Simulation summary

NbMoFeB2 in Cmmm / r²SCAN / calculated Eg 0.00 eV
RbTlO in C2/m / r2SCAN+rVV10 / mean atomic volume 24.8 Å^3/atom